AM05 run on BaSbAs (P3m1) (remark: doubtful) finished: mean Fermi velocity = 6.259 10⁵ m/s
DFT-PBEsol run on ZrNb2N (zirconium niobium nitride) (P4/nmm) (remark: doubtful: the average over energy may be far from the value at the Fermi level itself, and can even change the other way) finished: density of states within about 0.2 eV of the Fermi level = 0.740 states/eV per atom
DFT-PBEsol run on intermetallic Ta5Fe (P4/mmm), +1.2% biaxial strain in the (100) plane finished: lowest optical phonon at the zone centre (negative if imaginary) = 62.14 cm⁻¹
PET-OMat-S (machine-learned potential) run on Ag2CdSiS4 (Pmn2_1) finished: shear modulus (Hill average) = 17.43 GPa, Young's modulus (Hill average) = 47.24 GPa, Poisson's ratio (Hill average) = 0.355, longitudinal speed of sound in a polycrystal = 4.196 km/s, transverse speed of sound in a polycrystal = 1.987 km/s, elastic Debye temperature = 234.8 K
SevenNet-l3i5 (machine-learned potential) run on RbOsF6 (R-3m) (remark: without LO-TO splitting) finished: highest zone-center phonon frequency = 643 cm-1
HSE06+D3(BJ) run on HfTe3 (hafnium tritelluride) (P2_1/m) finished: formation energy = -0.79 eV/atom
DFT-PBEsol run on ordered Sn0.25Si0.75 (Pmm2) finished: highest zone-centre vibration of the computed cell = 485.0 cm⁻¹
DFT-r2SCAN run on KAgF6 (R-3m), at 1.5 GPa finished: static dielectric constant = 4.8
PET-OMAD-S (machine-learned potential) run on MgCd3Hg2Se6 (magnesium cadmium mercury selenide) (P3m1) finished: bulk modulus = 50 GPa
DFT-r2SCAN run on MoFe2AlN (molybdenum iron aluminum nitride) (P4/mmm) finished: density of states within about 0.2 eV of the Fermi level = 0.420 states/eV per atom, spin polarisation near the Fermi level = -83.38 %, largest spin moment on one atom = 2.205 μB
r2SCAN+D3(BJ) run on CuSiSO2 (Pmc2_1), at 2 GPa (remark: doubtful: two programs disagree under rVV10) finished: lattice constant b = 5.884 Å, lattice constant c = 7.827 Å
DFT-r2SCAN run on Ge5Si (I-4m2), +0.8% biaxial strain in the (001) plane finished: volume = 22.5 Å³/atom
DFT-HSE06 run on BaSr3Mg2SbAs3 (Cm) finished: formation energy = -1.16 eV/atom
DFT-HSE06 run on intermetallic NbV5 (C2/m) finished: volume = 13.9 Å³/atom
DFT-PBEsol run on Ca6HfSe7S (I4mm) finished: bulk modulus = 47 GPa
DFT (LDA) run on TiS (titanium monosulfide) (P-6m2) (remark: without LO-TO splitting) finished: highest zone-center phonon frequency = 398 cm-1